DFT results

## Pt6SbSn (space group P4/mmm)
r2SCAN results
colour CIELAB (L*): 82
colour CIELAB (a*): -4
colour CIELAB (b*): 1
colour CIELAB (C*): 5

## HfMn2Ni9 (space group P4/mmm)
r2SCAN results
shear modulus: 94.0 GPa
Young's modulus: 241 GPa
Poisson ratio: 0.28
density: 9.66 g/cm³
hydrostatic bulk modulus: 186 GPa
universal anisotropy index: 0.71

## AgPdPt2O6 (space group Cmmm)
r2SCAN results
net moment: 0.08 μB/atom

## HfTiIr (space group Imma), 193Ir Mössbauer spectrum
r2SCAN results
isomer shift against Ir metal (Ir): 1.61 mm/s

## Bi3NbO9Zr (space group P21)
HSE06 results
calculated band gap: 4.09 eV

## Ca4PdAl3 (space group Pmm2)
r2SCAN results
interband ε2 (0.5 eV): 46
interband ε2 (0.75 eV): 51
interband ε2 (1 eV): 30
interband ε2 (1.25 eV): 20
interband ε2 (1.5 eV): 18
interband ε2 (2 eV): 12

## Al2Ir (space group Pnma)
r2SCAN results
nearest neighbours (Ir–Al): 2.51 Å

## Gd2S3-type O3Sc2
r2SCAN results
mean electron mass: 0.88 m_e

## AsC2Ta3 (space group P63/mmc)
r2SCAN results
mean Bader basin volume (Ta): 11.9 Å³
mean Bader basin volume (C): 11.7 Å³
mean Bader basin volume (As): 19.2 Å³

## Y6OsO12 (space group R-3)
HSE06 results
calculated least direct gap: 1.51 eV

## GeRh4V3 (space group P21)
r2SCAN results
energy of formation: -0.47 eV/atom

## Al2TiZn (space group P4/mmm)
r2SCAN results
absorption of a small sphere in water (400 to 700 nm): 14 μm²/μm³
absorption of a small sphere in water (700 to 1350 nm): 6.1 μm²/μm³

## Ti3Au2Ga (space group P4/mmm)
r2SCAN results
unscreened plasma energy of free electrons: 4.75 eV
least unscreened plasma energy over polarisations: 3.14 eV
lowest plasmon: 12.91 eV
sunlight absorbed by an opaque piece: 43 %
daylight through a 10 nm film: 26 %
width of hyperbolic range: 0.00 eV

## CeCs3Pm3S8 (space group R-3m)
r2SCAN+rVV10 results
energy of formation: -2.12 eV/atom

## B2CaCo2 (space group Fddd)
r2SCAN results
electrons per atom (filled shells, Co 3d): 7.9
band centre from the Fermi level (filled shells, Co 3d): -2.23 eV
electrons per atom (filled shells, B 2p): 2.7
band centre from the Fermi level (filled shells, B 2p): -3.34 eV

## Br6SnTl2 (space group I4/m)
r2SCAN + spin-orbit coupling results
valence spin splitting: 0.00 meV
valence spin splitting coefficient α: 0.00 eV Å
conduction spin splitting: 0.00 meV
conduction spin splitting coefficient α: 0.00 eV Å

## Ga4IrPtY2 (space group Amm2)
r2SCAN results
unscreened plasma energy of free electrons: 4.36 eV
least unscreened plasma energy over polarisations: 3.74 eV
lowest plasmon: 14.56 eV
sunlight absorbed by an opaque piece: 45 %
daylight through a 10 nm film: 26 %
width of hyperbolic range: 0.00 eV

## Ba2Cu6As3 (space group P-62m)
r2SCAN results
permittivity at 633 nm (ε1): 7.9
permittivity at 633 nm (ε2): 15

## Ga8PtZn2 (space group C2/m)
r2SCAN results
width of hyperbolic range: 0.00 eV
mean interband ε2 from 800 to 2500 nm: 60

## Br4FeH (space group Cc)
r2SCAN+U+rVV10 results
mean spins with what they induce (Fe): 5 μB

## Co8Hf3Mg (space group P3m1)
r2SCAN results
density: 10.6 g/cm³

## CeIrSi3 (space group I4mm)
r2SCAN results
nearest neighbours (Ir–Si): 2.36 Å
nearest neighbours (Ce–Si): 3.11 Å

## Au6SnSr12 (space group Im-3)
r2SCAN results
energy of formation: -0.61 eV/atom

## FeGeW (space group F-43m)
r2SCAN results
electrons per atom (filled shells, W 5d): 4.9
band centre from the valence band top (filled shells, W 5d): -2.57 eV
electrons per atom (filled shells, Fe 3d): 7.0
band centre from the valence band top (filled shells, Fe 3d): -1.81 eV
electrons per atom (filled shells, Ge 4s): 1.3
band centre from the valence band top (filled shells, Ge 4s): -9.40 eV

## MgNi5Sc6 (space group Cmmm)
r2SCAN results
nearest neighbours (Sc–Ni): 2.67 Å
nearest neighbours (Sc–Mg): 2.85 Å

## CrIr5Mo2 (space group Amm2)
r2SCAN results
sizes of spin moments (with spin-orbit coupling, Cr): 2.18 μB

## C3Nb4Sc2Sn3 (space group C2/c)
r2SCAN results
states at the Fermi level per eV per atom of its element (Sc 3d): 0.42
states at the Fermi level per eV per atom of its element (Nb 4d): 0.81
states at the Fermi level per eV per atom of its element (Sn 5s): 0.038
states at the Fermi level per eV per atom of its element (Sn 5p): 0.21
states at the Fermi level per eV per atom of its element (C 2p): 0.086

## MgVP2O7 (space group P-1)
r2SCAN+U results
electrons per atom (filled shells, V 3d): 3.4
band centre from the valence band top (filled shells, V 3d): -0.84 eV
electrons per atom (filled shells, P 3p): 1.0
band centre from the valence band top (filled shells, P 3p): -8.13 eV
electrons per atom (filled shells, O 2p): 4.9
band centre from the valence band top (filled shells, O 2p): -5.96 eV

## Ca2CrRuO6 (space group C2/m)
r2SCAN+U results
site moments (Cr): 2.25 μB
site moments (Ru): -1.47 μB

## NiIrAsO6 (space group P-31c)
r2SCAN+U results
sizes of spin moments (with spin-orbit coupling, Ni): 1.71 μB
sizes of spin moments (with spin-orbit coupling, Ir): 0.65 μB
net spin moment (with spin-orbit coupling): 0.20 μB per formula unit

## GdLaO2Sb2Zn2 (space group P4mm)
r2SCAN results
hole mass (in the ab plane): 0.24 m_e
hole mass (along c): 1.7 m_e

## Zr2NbCo2 (space group Immm)
r2SCAN results
volume: 16.8 Å³/atom